DFT results

Calculations on orthorhombic Fe₈Ga (No. 71) with PBEsol+DMFT yield a largest lasting moment of a d shell in the paramagnet of 1.873 μB and a largest instantaneous moment of a d shell of 2.374 μB.
With HSE06, we obtain for Cr substituting for Al (CrAl) in tetragonal MgAl₂O₄ (No. 141) (1/8 substitution) a theoretical widest gap near the Fermi level of 5.539 eV, a theoretical gap between filled and empty levels of 5.539 eV, a net spin moment of the cell of 3 μB and a largest spin moment on one atom of 2.880 μB.